r2SCAN molecular dynamics run on AlN(0001) with 75% of a monolayer of F, counted per top Al atom, recoil ejection of AlF2 from the surface, kick along the outward normal to the group AlF2 as a whole with ligands that it shared with its neighbours, which has 3 Al-N and 2 F-Al bonds to the surface and whose Al lies 1.69 Å below the highest atom, 1.00 nm² cell at 0 K, one trajectory after a recoil of 18.94 eV finished: rise of the AlF2 (at 78.32 fs) = 3.53 Å, rise of the AlF2 (at 100.63 fs) = 4.03 Å